## free pair of neutral hydrogen and antimony atoms, ΔE = E<sub>pair</sub> − ΣE_atom, lowest electronic state identified
scalar-relativistic r²SCAN results
remark: not checked against measurements
interaction energy (1.2 Å apart): 1.497 eV
interaction energy (1.3 Å apart): -0.398 eV
interaction energy (1.4 Å apart): -1.558 eV

## free pair of neutral helium and argon atoms, ΔE = E<sub>pair</sub> − ΣE_atom, lowest electronic state identified
scalar-relativistic MP2 results
remark: the same calculation in r2SCAN missed its lab check on noble gases' repulsion below 80 eV
interaction energy (0.25 Å apart): 623.2 eV
interaction energy (0.3 Å apart): 440.4 eV
interaction energy (0.35 Å apart): 317.6 eV
interaction energy (0.4 Å apart): 232.2 eV
interaction energy (0.45 Å apart): 172.0 eV
interaction energy (0.5 Å apart): 129.3 eV

## free pair of neutral magnesium and bismuth atoms, ΔE = E<sub>pair</sub> − ΣE_atom, lowest electronic state identified
scalar-relativistic Hartree-Fock results
remark: not checked against measurements
interaction energy (0.25 Å apart): 9428.6 eV
interaction energy (0.3 Å apart): 6074.4 eV
interaction energy (0.35 Å apart): 4114.1 eV
interaction energy (0.4 Å apart): 2887.5 eV
interaction energy (0.45 Å apart): 2071.3 eV
interaction energy (0.5 Å apart): 1512.9 eV

## an isolated pair of neutral Se and Mo atoms, lowest electronic state found, relative to the separate atoms
scalar-relativistic r²SCAN results
remark: not checked against measurements
interaction energy (1.3 Å apart): 45.76 eV
interaction energy (1.4 Å apart): 28.63 eV
interaction energy (1.5 Å apart): 17.02 eV
interaction energy (1.6 Å apart): 9.431 eV
interaction energy (1.8 Å apart): 1.165 eV
interaction energy (2 Å apart): -2.197 eV